gaseous InCl2(OSiMe3), name: dichloro(trimethylsiloxo)indium
functional: ωB97M-V//ωB97X-D3(BJ)
C 2p weight in the hole orbital created by vertical ionization: 48 %
O 2p weight in the hole orbital created by vertical ionization: 32 %
Si 3p weight in the hole orbital created by vertical ionization: 6 %
H 1s weight in the hole orbital created by vertical ionization: 5 %
root-mean-square radius of the orbital emptied on vertical ionisation: 1.9 Å

bare Si(001)-2×1 surface with one P atom occupying the closest equivalent top-layer position that has no bond to the site, reaction SiH2Cl2(g) → SiHCl2* + H* (dissociative adsorption) at the two atoms of one dimer (bare Si and bare Si), surface cell area 2.36 nm²
functional: transition-state theory on r2SCAN+rVV10
remark: this method missed its lab check on barriers
lg(k/s⁻¹), adsorbed state → TS, at 800 °C: 10.4
lg(k/s⁻¹), adsorbed state → TS, at 1000 °C: 10.5

reaction Rh(acac)2* + O* → Rh(acac)* + CH3C(O)2CHC(CH3)O* on Rh(111), acac: acetylacetonate
functional: harmonic transition-state theory on RPBE//rev-vdW-DF2
remark: close to its periodic image, so may depend on the cell's size; DFT didn't follow the whole path
log10 of the forward rate coefficient in s⁻¹ per surface site at 200 °C, for unit coverages of the reactants: -5.2
log10 of the forward rate coefficient in s⁻¹ per surface site at 300 °C, for unit coverages of the reactants: -1.7
log10 of the forward rate coefficient in s⁻¹ per surface site at 400 °C, for unit coverages of the reactants: 0.8
log10 of the reverse rate constant in s⁻¹ at 300 °C, per site at unit coverages: 4.4

diamond cubic Si (space group Fd-3m), Cd on Si's site, in its lowest form at each charge
functional: r2SCAN meta-GGA
elastic dipole P at charge -2, Fermi level at the valence band maximum, with Pij = P δij (positive for expansion of the host): 5.7 eV

HfSiO4 (space group I41/amd), interstitial H, charge 0, spin 1/2, about C2 symmetry, nucleus: Hf with 8 O at 2.11 to 2.26 Å, 3.23 Å from the atom with the most spin, mean of 2 alike
functional: PBEsol on HSE06 geometries
remark: this charge is never the stable one; the isotropic part lacks core polarization
isotropic hyperfine coupling constant of ¹⁷⁷Hf: -2.64 MHz
¹⁷⁷Hf anisotropic hyperfine parameter b (A∥ = a + 2b): 0.26 MHz

N dangling bond (backed by three Ga) with added H near the interface of SiO2 on the polar faces of GaN, in the GaN, 1.1 Å away from interface 2 with SiO2, nitrogen face (000-1)
functional: r2SCAN meta-GGA
remark: one site in one model; a lower structure may be missing; not checked against measurements
defect passivation energy with a reservoir of H2 molecules and a mid-gap Fermi level in GaN (negative for an exothermic reaction): -2.27 eV

intermediate in the aqueous cleavage of the Si-C bond of Si(OH)3-CH2SiH3 (a cluster model of SiC or SiCO) by HF, 4 further explicit waters, etchant at 1 mol/L, dissociative path; at this point: with the bond broken and nothing in its place
functional: ωB97M-V/SMD//B3LYP-D4
IAO atomic charge at the Si centre: 1.89 e
partial charge on the leaving carbon from intrinsic atomic orbital analysis: -0.89 e

wurtzite AlN co-doped with Zn (25% of cation sites) and Zr (25% of cation sites), 0 GPa, Al24Zn12Zr12N48 quasirandom supercell, single configuration
functional: HSE06 hybrid DFT
remark: this method missed its lab check
calculated electronic band gap (counting any defect levels): 2.87 eV

free-standing HfO2 slab (parent phase: antipolar orthorhombic Pbca, orientation: (011), cation layers: 12), indices defined for lattice constants 10.0, 5.2, 5.0 Å, nothing adsorbed
functional: r2SCAN+rVV10
remark: this method missed its lab check
surface relaxation of the metal-layer spacing d_1,2 compared with the bulk crystal (first layer outermost, mean of both surfaces): -10.9 %
surface relaxation of the metal-layer spacing d_2,3 compared with the bulk crystal (first layer outermost, mean of both surfaces): 3.9 %
surface relaxation of the metal-layer spacing d_3,4 compared with the bulk crystal (first layer outermost, mean of both surfaces): 0.0 %
surface relaxation of the metal-layer spacing d_4,5 compared with the bulk crystal (first layer outermost, mean of both surfaces): 0.1 %
surface relaxation of the metal-layer spacing d_5,6 compared with the bulk crystal (first layer outermost, mean of both surfaces): -0.3 %
surface relaxation of the metal-layer spacing d_6,7 compared with the bulk crystal (first layer outermost, mean of both surfaces): 0.2 %

the reaction PO* → O* + P* on Ni-terminated δ-Ni2Si(100) (axes b < a < c)
functional: optB88-vdW//rev-vdW-DF2
remark: not checked against measurements; the surface itself rearranges
reaction energy with each species adsorbed separately: -0.62 eV

the reaction SiCH3* → CH3* + Si* on Si-terminated C49-TiSi2(021) (axes a < c < b)
functional: optB88-vdW//rev-vdW-DF2
remark: the same calculation in rev-vdW-DF2 missed its lab check
energy barrier for the surface reaction from the adsorbed initial state: 1.57 eV

the gas-phase dissociation Ru(cod)(CO) → Ru(CO) + cod, cod: 1,5-cyclooctadiene
functional: r2SCAN-D4//ωB97X-D3(BJ)
remark: not checked against measurements
bond dissociation energy (BDE) at 0 K: 2.92 eV

amorphous-phase Ru65Al35, rapidly cooled from the liquid state
functional: DFT (PBEsol)
remark: a learned potential made the glass
volumetric mass density: 9.00 g/cm³

amorphous phase of In-Ga-Zn-O with 3:2:1 cation stoichiometry, Ga atom (bonded to 5 O; 2.51 Å from the defect) at interstitial H (charge -1; as a hydroxyl; nearest metals Zn at 2.3 Å, Ga at 2.5 Å, In at 2.7 Å, In at 2.7 Å and In at 2.7 Å)
functional: r2SCAN meta-GGA
remark: not checked against measurements; a learned potential made the glass; it may ionize in a larger cell; metals trap two of the electrons, and in HSE06 such forms are almost never as stable as charge +1; includes a lasting rearrangement of the glass; without the cell's charged background, about 0.2 eV higher per unit of positive charge; with the core hole its sign may differ
Ga 1s BE shift (initial state only) vs. mean Ga BE of the defect-free film: -0.10 eV
initial-state Ga 1s core-level binding energy shift relative to the same atom in the defect-free structure: -0.01 eV

surface-bound SiCl2 on IrSi (011) in the b < a < c axis setting, Si-terminated
functional: r2SCAN+rVV10//rev-vdW-DF2
remark: the same calculation in rev-vdW-DF2 missed its lab check; some starts fell apart, so it may be short-lived
surface binding energy of the adsorbate, Eb (negative if bound): -3.56 eV
ΔEf (vs. HCl(g), SiH4(g), H2(g)): -3.47 eV

β-Si3N4 (0001) with surface densities of 6.0 nm⁻² for NH2 and 6.0 nm⁻² for NH, In atom (in C2H6In; bonded to 2 C, and to 2 N of the surface) of the adsorbed product of the step N-H* + InMe3 → N-InMe2* + CH4, at a coverage of 0.67/nm²
functional: HSE06 ΔSCF on r2SCAN+rVV10 geometries
remark: its lab check passed, but had no case like this; its calibration, in a metal, may not carry over; the product may have lower forms
EB(In 3d5/2) (adsorbate-free surface E_vac = 0, calibrated to one experimental line): 447.73 eV